First-principles data

At the r²SCAN ΔSCF on HSE06 geometries level, an O atom (bonded to 1 Ga at 1.88 Å, 2 Zn at 2.04 to 2.06 Å and 1 In at 2.32 Å; 6.6 Å into the amorphous InGaZnO4 from the interface) in a stack of a-Al₂O₃ on a-InGaZnO₄ (remark: atoms' shifts narrowly missed their lab check; one small model of the interface) shows a ΔBE(O 1s) vs. the amorphous InGaZnO₄ interior mean of 0.47 eV. According to HSE06 ΔSCF, an O atom (bonded to 1 H at 0.97 Å and 2 Ga at 1.95 Å; bonded to the added H; 4.1 Å into the amorphous InGaZnO4 from the interface) at N on O's site with added H (charge +4; spin moment 2 μB; 2.6 Å into the amorphous InGaZnO4 from the interface) in a stack of amorphous SiO₂ on an amorphous InGaZnO₄ substrate (structural model 2) (remark: atoms' shifts narrowly missed their lab check; one small model of the interface; the mean of any spin-split line; includes a wider rearrangement of the stack) has a defect-induced shift in the O 1s binding energy of the same atom of 2.78 eV. At the LAK ΔSCF on r²SCAN geometries level, an O atom (neighbours Zn at 1.98 Å (which has 4 O), Zn at 2.00 Å (4 O), In at 2.17 Å (6 O), In at 2.22 Å (5 O); 2.65 Å from the defect) at interstitial H (charge -1; as H on metal; nearest metals In at 1.8 Å, Ga at 2.2 Å, Ga at 2.7 Å, Zn at 3.1 Å and In at 3.1 Å) in amorphous 1:2:1 indium-gallium-zinc oxide (remark: not checked against measurements; a learned potential made the glass; usually not the lowest form at this charge; without the cell's charged background, about 0.2 eV higher per unit of positive charge) shows an O 1s chemical shift in binding energy, referenced to the average of all O sites in the defect-free film of -0.53 eV. According to r²SCAN ΔSCF on r²SCAN+rVV10 geometries, an O atom (in CHO2; bonded to C; accepting an H bond from O) of reacted HCOOH (split into CHO2 (on Si) and H (on O)) on dehydrated amorphous SiO₂ with strained, exposed Si sites and 1.4 free OH/nm² (0.69 nm⁻² coverage) (remark: not checked against measurements; one small patch, and a learned potential made the glass; the surface is metastable, as it has a lower form; other products may be lower) has an O 1s binding energy shift relative to O bonded to C in gas-phase HCOOH of -0.09 eV, an initial-state component of the O 1s binding energy shift with respect to O bound to C in gaseous HCOOH of 1.01 eV and a final-state relaxation contribution to the O 1s chemical shift from oxygen bonded to carbon in the free HCOOH molecule of -1.10 eV. At the r²SCAN ΔSCF on HSE06+D3(BJ) geometries level, an O atom (bonded to 2 Si at 1.63 to 1.64 Å with an angle of 118°; 1.8 Å into the amorphous SiO2 from the interface) in a stack of amorphous SiO2 on monolayer MoS2 (remark: atoms' shifts narrowly missed their lab check; one small model of the interface) shows a ΔBE(O 1s) vs. the amorphous SiO₂ interior mean of -0.32 eV. At the LAK ΔSCF on r²SCAN geometries level, an O atom (neighbours Zn at 1.95 Å (which has 4 O), Zn at 1.98 Å (3 O), In at 2.08 Å (5 O), Zn at 2.23 Å (5 O); 2.74 Å from the defect) at an O vacancy holding one H (charge -1; as H on metal; the missing O was bonded to 2 In, 1 Ga and 1 Zn; nearest metals In at 1.6 Å, In at 2.0 Å, Zn at 2.2 Å, Ga at 3.3 Å and Ga at 3.4 Å) in amorphous InGaZnO4 (remark: not checked against measurements; a learned potential made the glass; metals trap two of the electrons, and in HSE06 such forms are almost never as stable as charge +1; without the cell's charged background, about 0.2 eV higher per unit of positive charge) shows an O 1s chemical shift in binding energy, referenced to the average of all O sites in the defect-free film of -0.35 eV. At the HSE06 ΔSCF level, an O atom (bonded to 2 Si at 1.66 to 1.67 Å with an angle of 141°; 0.1 Å into the amorphous HfO2 from the interface) in a stack of Si(001) with an overlayer of HfO₂ (remark: atoms' shifts narrowly missed their lab check; one small model of the interface) shows a ΔBE(O 1s) vs. the amorphous HfO₂ interior mean of 0.99 eV. According to LAK ΔSCF on r²SCAN geometries, an O atom (of a hydroxyl; neighbours Zn at 2.04 Å (which has 4 O), In at 2.14 Å (6 O), Ga at 2.18 Å (5 O); H at 1.022 Å; 1.02 Å from the defect) at interstitial H (charge +1; as a hydroxyl; nearest metals Zn at 2.4 Å, Ga at 2.5 Å, In at 2.6 Å, In at 2.7 Å and In at 2.7 Å) in amorphous 2:1:1 indium-gallium-zinc oxide (remark: a learned potential made the glass; without the cell's charged background, about 0.2 eV higher per unit of positive charge) has an O 1s chemical shift in binding energy, referenced to the average of all O sites in the defect-free film of 1.47 eV. According to HSE06 ΔSCF on r²SCAN geometries, an O atom (neighbours Zn at 1.97 Å (which has 4 O), In at 2.06 Å (4 O), In at 2.08 Å (5 O); 2.55 Å from the defect) at interstitial H (charge -1; as H on metal; nearest metals Ga at 1.5 Å, Zn at 2.5 Å, In at 2.5 Å, Ga at 3.0 Å and Zn at 3.4 Å) in amorphous In-Ga-Zn oxide (In:Ga:Zn = 1:3:2) (remark: not checked against measurements; a learned potential made the glass; usually not the lowest form at this charge; without the cell's charged background, about 0.2 eV higher per unit of positive charge) has an O 1s chemical shift in binding energy, referenced to the average of all O sites in the defect-free film of -0.97 eV. According to r²SCAN ΔSCF on r²SCAN+rVV10 geometries, an O atom (bonded to Mo) of intact adsorbed MoO2Cl2 on bare monoclinic HfO2(001) (coverage 0.95 per nm²) (remark: not checked against measurements; the surface is metastable, as it has a lower form; partly dissociated, with a bond stretched by over 18%; at best metastable, as a reacted form is lower; a bond of the surface opens) has an O 1s binding energy shift relative to O bonded to Mo in gas-phase MoO₂Cl₂ of -2.02 eV, an initial-state component of the O 1s binding energy shift with respect to O bound to Mo in gaseous MoO₂Cl₂ of -0.43 eV and a final-state relaxation contribution to the O 1s chemical shift from oxygen bonded to molybdenum in the free MoO₂Cl₂ molecule of -1.59 eV. According to PBEsol ΔSCF on r²SCAN geometries, interstitial N in HfZrO4 in Pc (polar orthorhombic phase, Hf and Zr in alternate (001) planes, charge -3, on the O site with 2 Zr at 2.04 to 2.16 Å and 1 Hf at 2.13 Å, atom: O with 1 Hf at 2.07 Å, 3 Zr at 2.12 to 2.67 Å, 1 N at 2.32 Å and 5 O at 2.38 to 2.66 Å, part of the defect) (remark: such values missed their lab check; metastable, as the same atoms form a lower defect) has a ΔEB(O 1s) relative to the perfect-crystal O site average of -1.26 eV. According to LAK ΔSCF on r²SCAN geometries, an O atom (bonded to 3 Hf at 2.04 to 2.27 Å; 3.5 Å into the amorphous HfO2 from the electrode's outer plane) in a stack of amorphous HfO₂ MIM capacitor with W(110) electrodes (remark: atoms' shifts narrowly missed their lab check; one small model of the interface; the stack has a lower, rebuilt form; the shift's zero is unsure by a few tenths of an eV) has an O 1s core-electron binding energy shift (ΔCEBE), zeroed at the mean for amorphous HfO₂ lying 3 to 5.5 Å from the metal of 0.17 eV. At the r²SCAN ΔSCF on r²SCAN+rVV10 geometries level, a surface O atom (bonded to 4 Zn; 2.1 Å below the surface's top heavy atom; one of 6 alike) of (0001)-oriented wurtzite-phase ZnO, surface-hydroxylated to 5.6 bridging OH groups/nm² (remark: the slab has an unscreened polarization field; the slab's own field lowers the top's lines by roughly 0.2 eV against the substrate's) shows an O 1s chemical shift referenced to the substrate's own O 1s line of -0.22 eV and an initial-state contribution to the O 1s core-level shift relative to the substrate peak of -0.41 eV. At the r²SCAN ΔSCF level, an O atom (bonded to 2 Hf at 2.00 to 2.05 Å and 1 Ti at 2.02 Å; 2.0 Å into the amorphous HfO2 from the electrode's outer plane) in a stack of Ti₃AlC(001)/a-HfO₂/Ti₃AlC(001) stack (remark: atoms' shifts narrowly missed their lab check; one small model of the interface; the stack's own moments are left out; the shift's zero is unsure by a few tenths of an eV) shows an O 1s core-electron binding energy shift (ΔCEBE), zeroed at the mean for amorphous HfO₂ lying 3 to 5.5 Å from the metal of -0.56 eV. According to r²SCAN ΔSCF on r²SCAN+rVV10 geometries, an O atom (bonded to H and C, and to Al of the surface) of intact adsorbed MeOH on pristine α-Al₂O₃(0001) (0.73 nm⁻² coverage) (remark: not checked against measurements) has an O 1s core-level shift relative to O bonded to H and C in gas-phase methanol of 1.22 eV, an initial-state part of the O 1s shift (relative to O bonded to H and C in gaseous MeOH) of 2.58 eV and a final-state (screening) part of the O 1s shift (relative to O bonded to H and C in gaseous MeOH) of -1.36 eV. According to r²SCAN ΔSCF on HSE06 geometries, an O atom (bonded to 3 Al at 1.86 to 1.91 Å; 2.4 Å from the defect's centre; 1.3 Å into the amorphous Al2O3 from the interface at the N face (000-1) of Al0.25Ga0.75N) at an O vacancy (charge +2; 3.2 Å into the amorphous Al2O3 from the interface at the N face (000-1) of Al0.25Ga0.75N) in a stack of Al₂O₃-on-Al₀.₂₅Ga₀.₇₅N heterostructure with (0001) substrate orientation (remark: atoms' shifts narrowly missed their lab check; one small model of the interface; the glass has partly ordered; includes a wider rearrangement of the stack; atoms move off their sites; not converged with the cell's size) has an O 1s BE shift (reference: mean peak position inside the amorphous Al₂O₃, defect absent) of 1.01 eV. At the PBEsol ΔSCF on HSE06 geometries level, an O atom (bonded to 2 Hf at 2.02 to 2.27 Å and 1 In at 2.17 Å; 1.6 Å into the amorphous HfO2 from the interface) in a stack of HfO₂/InP(001) stack (In-terminated substrate) (remark: atoms' shifts narrowly missed their lab check; one small model of the interface) shows a ΔBE(O 1s) vs. the amorphous HfO₂ interior mean of -0.19 eV, an O 1s XPS shift (initial-state part, referenced to the average peak position inside the amorphous HfO₂ film) of 0.17 eV and a final-state part of the O 1s CLS (vs. a-HfO₂ interior mean) of -0.36 eV. At the PBEsol ΔSCF on HSE06+D3(BJ) geometries level, an O atom (bonded to 1 H at 0.96 Å and 3 Hf at 2.17 to 2.61 Å; 1.4 Å into the amorphous HfO2 from the interface) in a stack of amorphous HfO₂/monolayer WS₂ stack (remark: atoms' shifts narrowly missed their lab check; one small model of the interface) shows a ΔBE(O 1s) vs. the amorphous HfO₂ interior mean of 1.09 eV, an O 1s XPS shift (initial-state part, referenced to the average peak position inside the amorphous HfO₂ film) of 0.53 eV and a final-state part of the O 1s CLS (vs. a-HfO₂ interior mean) of 0.56 eV. At the r²SCAN ΔSCF level, an O atom (neighbours Ga at 1.94 Å (which has 5 O), Ga at 1.95 Å (5 O), Ga at 2.15 Å (5 O), In at 2.18 Å (5 O); 2.49 Å from the defect) at an O vacancy (charge 0; the missing O was bonded to 1 In and 2 Ga; nearest metals Ga at 1.5 Å, Ga at 1.5 Å, In at 2.3 Å, Ga at 2.7 Å and Ga at 3.5 Å) in amorphous In-Ga-Zn oxide (In:Ga:Zn = 2:3:1) (remark: not checked against measurements; a learned potential made the glass) shows an O 1s chemical shift in binding energy, referenced to the average of all O sites in the defect-free film of 0.18 eV. According to LAK ΔSCF on r²SCAN geometries, an O atom (bonded to 3 Hf at 2.06 to 2.25 Å and 1 La at 2.38 Å; bonded to the added La; 4.4 Å into the monoclinic HfO2(010) from the electrode's outer plane) at La on Hf's site (2.8 Å into the monoclinic HfO2(010) from the electrode's outer plane) in a stack of HfO₂ (monoclinic, (010) orientation) between TiN(001) electrode layers (remark: atoms' shifts narrowly missed their lab check; one small model of the interface; the stack has a lower, rebuilt form) has a defect-induced shift in the O 1s binding energy of the same atom of -0.40 eV. At the LAK ΔSCF on r²SCAN geometries level, an O atom (of a hydroxyl; neighbours In at 2.12 Å (which has 5 O), In at 2.21 Å (6 O), Zn at 2.36 Å (5 O); H at 0.984 Å; 0.98 Å from the defect) at interstitial H (charge +1; as a hydroxyl; nearest metals Ga at 2.5 Å, In at 2.5 Å, In at 2.5 Å, Zn at 2.7 Å and In at 3.3 Å) in amorphous 4:1:1 indium-gallium-zinc oxide (remark: a learned potential made the glass; without the cell's charged background, about 0.2 eV higher per unit of positive charge) shows an O 1s chemical shift in binding energy, referenced to the average of all O sites in the defect-free film of 1.84 eV. According to HSE06 ΔSCF, an O atom (bonded to 2 Zn at 1.90 to 2.15 Å, 1 Ga at 2.04 Å and 1 In at 2.07 Å; 6.4 Å into the amorphous In3GaZn2O8 from the interface) in a stack of a-HfO₂ on a-In₃GaZn₂O₈ (remark: atoms' shifts narrowly missed their lab check; one small model of the interface) has a ΔBE(O 1s) vs. the amorphous In₃GaZn₂O₈ interior mean of -0.41 eV. At the HSE06 ΔSCF on r²SCAN geometries level, an O atom (neighbours In at 2.17 Å (which has 6 O), In at 2.19 Å (5 O), In at 2.25 Å (5 O), In at 2.41 Å (6 O); 1.79 Å from the defect) at an O vacancy (charge +2; the missing O was bonded to 4 In; nearest metals In at 2.1 Å, In at 2.2 Å, In at 2.3 Å, In at 2.3 Å and In at 3.4 Å) in In-Zn-O in the amorphous phase (In:Zn at. ratio 5:1) (remark: not checked against measurements; a learned potential made the glass; includes a lasting rearrangement of the glass; without the cell's charged background, about 0.2 eV higher per unit of positive charge) shows an O 1s chemical shift in binding energy, referenced to the average of all O sites in the defect-free film of 0.45 eV. At the PBEsol ΔSCF on r²SCAN+rVV10 geometries level, an O atom (bonded to H and O, and to Ir of the surface) of intact adsorbed H2O2 on bare (111)-oriented iridium surface (0.98 nm⁻² coverage) (remark: not checked against measurements; at best metastable, as a reacted form is lower) shows an O 1s XPS chemical shift with respect to O bonded to H and O in H₂O₂ gas, with the work function of the surface before adsorption added of -2.19 eV.